Calculated properties

PBEsol gives Pd4Zn3Al (I4/mmm) a volume of 13.8 Å³ per atom.
AM05 predicts that NbV2C (Cmcm) has a density of states within about 0.2 eV of the Fermi level of 0.517 states/eV per atom.
TASK predicts that Mg2HgSTe2 (Imm2) has a calculated smallest direct gap of 2.051 eV.
HSE06 gives PdAl2F6 (Fm-3m) (lattice fixed to that of PdTl2F6) a calculated band gap of 1.85 eV.
r2SCAN predicts that Ba2RhTaO6 (Fm-3m) (remark: doubtful) has a mean lattice thermal conductivity at 300 K with a single isotope of each element of 10.04 W/(m K).
AK13 gives NaLi2Ac3Sb3H3 (R3) a mean electronic relative permittivity of 9.302 and a long-wavelength refractive index (mean over directions) of 3.050.
rVV10 predicts that H5NBr2 (Imm2) has a lowest optical phonon at the zone centre (negative if imaginary) of 62.71 cm⁻¹.
SevenNet-l3i5 (machine-learned potential) predicts that ordered Ga0.5In0.5SbTe3 (Imm2) has a formation energy of -0.11 eV per atom.
BEEF-vdW predicts that Ca2ZnO3 (Immm) (remark: without LO-TO splitting) has a highest zone-center phonon of 660 cm⁻¹.
PBEsol gives ordered In0.5Al1.5NAs (P3m1) (under biaxial strain of -0.5% in the (11-20) plane) a density of states within about 0.2 eV of the Fermi level of 0.083 states/eV per atom, an energy relative to the unstrained cell of 0.493 meV/atom and a mean in-plane stress, positive in tension of -0.854 GPa.
GW (G₀W₀@HSE06) predicts that La2TaNbS8 (C2) has a calculated band gap of 1.50 eV.
PET-MAD-S 1.6 (machine-learned potential) gives TaNbCuAl3 (R3m) (under uniaxial strain of -1% in the [1-100] direction) (remark: without LO-TO splitting) a highest zone-center phonon of 553 cm⁻¹.